Relaxed structures from a DFT study of Ga on Hf's site next to N on O's site in HfZrO4 (Pc); polar orthorhombic phase, Hf and Zr in alternate (001) planes, on the O site with 1 Hf and 2 Zr at a mean 2.11 Å

They can include metastable forms, forms that only their symmetry keeps from distorting, and reference structures, such as a clean host or a free molecule. Many lattices were held, and may come from another functional. Learned potentials proposed many of the starting structures, and made any amorphous part.

A supercell with the defect (1 Ga, 23 Hf, 1 N, 95 O and 24 Zr atoms, charge +3, net moment 1 μB), relaxed in HSE06:
144
Lattice="-5.2731 -10.1022 5.0861 -5.25 5.0511 -10.1482 5.2808 -5.0511 -10.1641" pbc="T T T"
Zr -0.12 -1.253 -17.663
O -1.344 -4.809 -16.48
O -1.379 0.189 -16.466
O -0.696 -2.185 -15.894
Hf -2.377 -6.087 -15.19
Hf 0.237 -3.875 -15.21
Hf -2.444 -1.167 -15.204
O -1.205 -4.868 -13.952
O -3.819 -0.182 -13.963
O -1.177 0.188 -13.956
O -3.889 -5.304 -13.924
O -2.032 -7.28 -13.491
O -4.56 -2.886 -13.425
O 0.751 -2.864 -13.422
O -1.921 -2.171 -13.398
Zr -0.156 -6.242 -12.669
Zr 2.499 -3.877 -12.684
Zr -0.137 -1.183 -12.688
Zr -2.77 1.179 -12.673
Zr -2.622 -9.007 -12.624
Zr -5.5 -6.052 -12.576
Zr -2.796 -3.831 -12.644
O -3.994 -10.276 -11.382
O -1.369 -9.956 -11.39
O -4.066 -5.164 -11.361
O 1.196 -5.227 -11.409
O -1.436 -4.895 -11.411
O 3.831 -4.938 -11.407
O -4.025 -0.181 -11.41
O -1.384 0.185 -11.404
O -3.462 -7.816 -11.101
O -0.783 -7.302 -10.939
O -6.01 -7.244 -10.901
O 2.021 -2.853 -10.866
O -3.341 -2.828 -10.859
O -5.981 -2.185 -10.875
O -0.687 -2.204 -10.88
O -3.322 2.174 -10.847
Hf 0.21 -8.907 -10.172
Hf -2.476 -6.224 -10.158
Hf -2.443 -11.314 -10.104
Hf -5.079 -8.923 -10.14
Hf 2.771 -6.279 -10.124
Hf 0.203 -3.862 -10.136
Hf -5.066 -3.811 -10.087
Hf -2.425 -1.162 -10.139
Hf -5.059 1.172 -10.136
O -3.808 -10.259 -8.872
O -1.181 -9.894 -8.912
O -3.815 -5.21 -8.872
O 1.461 -5.216 -8.886
O -6.473 -4.867 -8.887
O -1.171 -4.875 -8.903
O -3.817 -0.183 -8.881
O -6.455 0.167 -8.878
O -1.18 0.178 -8.88
O 4.09 -4.97 -8.837
O -4.521 -7.887 -8.404
O 0.733 -7.901 -8.395
O -1.919 -7.249 -8.404
O 0.794 -2.832 -8.381
O -1.897 -2.192 -8.354
O -1.875 -12.278 -8.308
O 3.345 -7.251 -8.324
O -7.184 -7.231 -8.347
O -4.55 -2.855 -8.318
O -7.193 -2.199 -8.348
O -4.543 2.179 -8.332
Zr -0.076 -11.209 -7.739
Zr -8.044 -3.916 -7.667
Zr -2.764 -8.916 -7.586
Zr 2.493 -8.905 -7.609
Zr -5.403 -6.233 -7.613
Zr -0.152 -6.234 -7.623
Zr -2.773 -3.86 -7.592
Zr 2.516 -3.87 -7.618
Zr -5.424 -1.171 -7.592
Zr -0.152 -1.193 -7.593
Zr -2.769 1.169 -7.611
O 1.254 -10.24 -6.354
O -4.042 -10.287 -6.318
O -1.401 -10.026 -6.337
O -9.251 -5.315 -6.346
O -4.05 -5.231 -6.329
O 1.233 -5.239 -6.347
O -1.407 -4.885 -6.342
O -6.692 -4.838 -6.318
O -4.033 -0.192 -6.319
O -1.407 0.179 -6.325
O -0.426 -12.207 -5.804
O -3.359 -7.914 -5.805
O 1.913 -7.904 -5.775
O -0.749 -7.292 -5.847
O -5.981 -7.243 -5.807
O 1.906 -2.853 -5.837
O -3.386 -2.846 -5.788
O -8.806 -2.69 -5.796
O -6.096 -2.202 -5.8
O -0.735 -2.213 -5.802
O -3.355 2.196 -5.791
N 0.502 -12.934 -5.262
Ga 0.066 -14.799 -5.068
Hf -5.096 -8.935 -5.082
Hf 0.179 -8.912 -5.078
Hf -7.671 -6.255 -5.057
Hf -2.461 -6.226 -5.079
Hf -5.096 -3.865 -5.075
Hf 0.183 -3.891 -5.089
Hf -2.46 -1.178 -5.069
Hf -2.502 -11.247 -5.013
O -3.829 -10.29 -3.802
O -1.252 -9.869 -3.801
O -3.832 -5.233 -3.819
O -9.084 -5.144 -3.758
O -6.424 -4.908 -3.792
O -1.196 -4.873 -3.829
O -3.842 -0.188 -3.797
O -1.204 0.175 -3.803
O -1.721 -12.337 -3.326
O -4.567 -7.934 -3.284
O -1.938 -7.204 -3.271
O -4.602 -2.87 -3.269
O 0.713 -2.88 -3.293
O -1.935 -2.193 -3.271
O -7.191 -7.227 -3.247
Zr -2.793 -3.892 -2.557
Zr -0.178 -1.233 -2.576
Zr -2.823 -8.864 -2.529
Zr -5.387 -6.268 -2.514
Zr -0.153 -6.219 -2.538
O -4.049 -10.279 -1.251
O -1.427 -9.906 -1.257
O -4.034 -5.231 -1.258
O -1.404 -4.846 -1.265
O -3.371 -7.893 -0.727
O -5.99 -7.249 -0.688
O -3.372 -2.853 -0.75
O -0.69 -2.158 -0.663
Hf -2.483 -11.309 0.018
Hf -5.101 -8.933 0.014
Hf -2.437 -6.224 -0.006
O -3.831 -5.218 1.248
O -3.853 -10.294 1.261
O -4.547 -7.921 1.807
